{"compound": "In2O3 in the amorphous state", "system": "In atom (bonded to 5 O; 3.86 Å from the defect) at interstitial H (charge -1; as H on metal; nearest metals In at 1.9 Å, In at 2.0 Å, In at 2.8 Å, In at 3.3 Å and In at 3.6 Å)", "method": "r2SCAN", "remark": "not checked against measurements; a learned potential made the glass; usually not the lowest form at this charge; without the cell's charged background, about 0.2 eV higher per unit of positive charge; with the core hole its sign may differ", "initial-state In 1s binding-energy shift (relative to its element's mean in the defect-free film) [eV]": -0.15, "initial-state In 1s binding-energy shift (relative to the same atom without the defect) [eV]": 0.03}
{"compound": "gaseous CHF2CF2", "system": "name: 1,1,2,2-tetrafluoroethyl radical", "method": "G0W0@ωB97X-D3(BJ)//ωB97X-D3(BJ)", "remark": "not checked against measurements", "binding energy of occupied level 13 (counted from the highest, with levels of like energy grouped) [eV]": 22.8, "binding energy of occupied level 14 (counted from the highest, with levels of like energy grouped) [eV]": 25.8, "binding energy of occupied level 15 (counted from the highest, with levels of like energy grouped) [eV]": 38.2, "binding energy of occupied level 16 (counted from the highest, with levels of like energy grouped) [eV]": 39.1, "binding energy of occupied level 17 (counted from the highest, with levels of like energy grouped) [eV]": 40.1, "binding energy of occupied level 18 (counted from the highest, with levels of like energy grouped) [eV]": 40.8}
{"compound": "amorphous Ga2O3", "system": "O atom (bonded to 3 Ga at 1.83 to 1.89 Å), defect-free, quenched sample 5", "method": "LAK on r²SCAN geometries", "remark": "such values missed their lab check; a learned potential made the glass", "quadrupole coupling C_Q of ¹⁷O [MHz]": 3.94}
{"compound": "elementary step HCOOH* → CHOH* + O* on CH2CHCH2-covered Mo(110) with 2.7 preadsorbed CH2CHCH2 per nm²", "system": "surface cell area 1.12 nm²", "method": "RPBE//rev-vdW-DF2", "activation barrier from the adsorbed reactant [eV]": 0.40, "energy of the transition state less that on the clean surface, both relative to the gas [eV]": 0.35}
{"compound": "reaction Ru(cymene)(tmm)* → Ru(cyclo[C(CH(CH3)2)CHCHC(CH2)CHCH])(tmm)* + H* on Ru(0001) precovered with 10.1 H per nm²", "system": "1.59 nm² cell, cymene: p-cymene, tmm: trimethylenemethane", "method": "rev-vdW-DF2", "remark": "this method missed its lab check on clean surfaces' barriers; the search may have missed a lower arrangement of the layer", "activation barrier from the adsorbed reactant [eV]": 0.30}
{"compound": "monoclinic ZrO2", "space_group": "P21/c", "system": "La on Zr's site next to Y on Zr's site, charge -1, spin 1/2, about C1 symmetry, nucleus: Zr with 7 O at 2.02 to 2.37 Å, 2.08 Å from the atom with the most spin", "method": "r²SCAN on HSE06 geometries", "remark": "this charge is never the stable one; the isotropic part is numerically unsure by about 3 MHz; the isotropic part lacks core polarization; in a test radical the isotropic part was over 25% off the all-electron value", "isotropic ⁹¹Zr hyperfine coupling a [MHz]": 12.4}
{"compound": "aqueous conversion of [Fe(CH2N5)(OH)(H2O)4] (octahedral, quintet, ligand bound by 1 ring N) to [Fe(CH2N5)(OH)(H2O)3] (trigonal bipyramidal, quintet, ligand bound by 1 ring N)", "system": "balanced by liquid water; ligand, in any protonation state: 5-aminotetrazolate", "method": "r²SCAN-D4/SMD//B3LYP-D4 with no outer waters", "remark": "not checked against measurements", "standard Gibbs energy change at 25 °C [kJ/mol]": -12.2}
{"compound": "N on O's site near the interface of amorphous HfO2 on amorphous InGa3Zn2O8", "system": "1.5 Å into the amorphous InGa3Zn2O8 from interface 1, at a site bonded to 2 Ga + 1 Hf", "method": "TASK", "remark": "one site in one model; a metastable level in HSE06; the glass itself may hold the carrier; includes a wider rearrangement of the stack; not converged with the cell's size; an unsure charge correction; the same calculation in HSE06 missed its lab check", "transition level above valence band of amorphous InGa3Zn2O8 (+2/+1) [eV]": 0.94}
{"compound": "diamond cubic Si", "space_group": "Fd-3m", "system": "Ga on Si's site next to interstitial Mn, net spin 5 μB at charge +1 and 4 μB at charge 0", "method": "HSE06", "transition level above valence band (+1/0) [eV]": 0.88, "transition level below conduction band (+1/0) [eV]": 0.26}
{"compound": "amorphous indium gallium zinc oxide with an atomic ratio of In:Ga:Zn = 5:1:6", "system": "O atom (bonded to 1 In and 2 Zn; 3.20 Å from the defect) at an O vacancy with one H 3.7 Å away (charge -1; as H on metal; the missing O was bonded to 2 In and 2 Zn; the metals nearest to the vacant site are Zn at 1.8 Å, In at 2.0 Å, Zn at 2.3 Å, In at 2.7 Å and In at 3.4 Å)", "method": "r2SCAN", "remark": "not checked against measurements; a learned potential made the glass; it may ionize in a larger cell; metals trap two of the electrons, and in HSE06 such forms are almost never as stable as charge +1; without the cell's charged background, about 0.2 eV higher per unit of positive charge; with the core hole its sign may differ", "initial-state O 1s binding-energy shift (relative to its element's mean in the defect-free film) [eV]": 0.30, "initial-state O 1s binding-energy shift (relative to the same atom without the defect) [eV]": 0.02}
{"compound": "rutile SnO2", "space_group": "P4_2/mnm, #136", "system": "substitutional Ir on the Sn site, charge +1, S = 1, approximately D2h symmetry", "method": "HSE06", "net spin on all the Ir atoms [electrons]": 1.22, "net spin on all the O atoms [electrons]": 0.78, "net spin on all the Sn atoms [electrons]": 0.00}
{"compound": "Si3N4(0001) (β phase, NH2: 6.0 nm⁻², NH: 6.0 nm⁻²)", "system": "N atom (in a molecule with no bond to the surface; bonded to 2 C and Mo; accepting an H bond from N; one of 2 alike) of intact adsorbed Mo(NtBu)2(NMe2)2, adsorbed at a surface density of 0.67 × 10¹⁴ per cm²", "method": "PBEsol ΔSCF on r²SCAN+rVV10 geometries", "remark": "its lab check passed, but had no case like this", "core-level N 1s binding energy (from the vacuum level of the adsorbate-free surface, calibrated to one measured line) [eV]": 402.67, "core-level N 1s binding-energy shift (relative to the substrate's own line) [eV]": 2.12}
{"compound": "adsorbed Co(CH2CHCH2)(CO)3 on Si-terminated CoSi2(111) carrying 6.1 pre-adsorbed Co per nm²", "system": "surface cell area 1.49 nm²", "method": "rev-vdW-DF2", "remark": "this method missed its lab check on clean surfaces; a bond is so stretched that an adsorbate may be little more than its pieces", "adsorption energy (negative if bound) [eV]": -2.78}
{"compound": "ZrO2:Eu (Pca2₁, 6.25% cation-site substitution, 1.56% of O sites vacant for charge balance)", "system": "zero external stress, random alloy modelled by one Zr30Eu2O63 SQS", "method": "r2SCAN", "remark": "not checked against measurements", "Hill bulk modulus [GPa]": 205, "Hill shear modulus [GPa]": 95}
{"compound": "TiSi2", "space_group": "Fddd, #70", "system": "freestanding 0.62-nm-thick (010)-oriented thin film, ordered nitrogen adatoms on the upper surface at 4.9 per nm², 9 atomic planes, both surfaces ending in silicon and cut 0.72 Å above the nearest underlying titanium plane, axes a, b, c in order of increasing length", "method": "RPBE on rescaled r²SCAN geometries", "remark": "partly reconstructed from the ideal cut", "density of states at the Fermi level (per atom of the conductor) [states/(eV atom)]": 0.550}
{"compound": "amorphous InZnO_x (In/Zn = 1/5)", "system": "O atom (bonded to 4 Zn; 3.62 Å from the defect) at interstitial H (charge -1; as a hydroxyl; nearest metals Zn at 2.4 Å, Zn at 2.4 Å, Zn at 2.6 Å, Zn at 2.8 Å and In at 2.9 Å)", "method": "r2SCAN", "remark": "such values missed their lab check; a learned potential made the glass; it may ionize in a larger cell; metals trap two of the electrons, and in HSE06 such forms are almost never as stable as charge +1", "quadrupole coupling C_Q of ¹⁷O [MHz]": 2.27, "field-gradient asymmetry η": 0.61}